DFT results

HSE06@PBE gives MgSnO2 [P2_1/m] (+1.2% shear strain between [001] and [010]) a theoretical E_g (direct) of 3.157 eV.

HSE06@PBE gives Mg4GeSiO8 [P3m1] (-1.6% uniaxial strain along [0001]) a theoretical E_g (direct) of 6.017 eV.

HSE06@PBE gives In2Si2O7 [C2/m] (at 6 GPa) a theoretical E_g (direct) of 4.972 eV.

WC predicts that ordered Zr0.5Hf0.5O2 [P-4m2] (+2% biaxial strain in the (001) plane, other dimensions held) has a theoretical E_g (direct) of 3.996 eV.